tetragonal Cd1 Mg2 S4 Zn1 in I4̄2m; r2SCAN, without spin-orbit coupling, over all directions; conduction-band effective mass: 0.25 m_0
Na2ZnSiO4 in Pc; r2SCAN; conduction-band effective mass: 0.44 m_0